Simulation summary

The reaction O-SiH(NMe2)2* + H2O2 → O-Si(NMe2)2(OH)* + H2O (oxidant's insertion; following O-H* + SiH(NMe2)3 → O-SiH(NMe2)2* + HNMe2; the grafted Si is bonded to one O of the surface) on α-cristobalite SiO2(101) with 4.9 single silanols per nm² (1.63 nm² cell) was studied in r2SCAN+rVV10, where its new Si-O bond length in the product equals 1.64 angstrom and its new H-O bond length in the product equals 0.96 angstrom. Within r2SCAN+rVV10, the etch step (*Si)2(*SiF)SiF + MeOH(g) → (*Si)2(*SiF)Si(OCH3) + HF(g) (MeOH replacing F) on F/Si(100)-(2×1) with F-Si-Si-F dimers (cell area 1.18 nm²) is found to have a newly formed Si–O bond distance in the product state of 1.64 angstrom.